Simulation summary

Compound; Space group; System; Functional; Result; observed
epsilon-tellurium(IV) iodide; -; +1.5% uniaxial strain along [001]; r2SCAN+D3(BJ); "lattice constant a 16.93 Å; lattice constant c 12.03 Å; density 4.899 g/cm³; mean distance to the nearest neighbour 2.870 Å; shortest distance from Te to its first shell of neighbours 2.774 Å; longest distance from Te to its first shell of neighbours 2.787 Å"; unstrained TeI4 (tetragonal, I41/amd): a = 16.12, c = 11.2 Å (X-ray diffraction), density = 5.7 g/cm³
Ag5 Cl1 S2; C2/m, No. 12; -; r2SCAN; volume 20.4 Å³/atom; -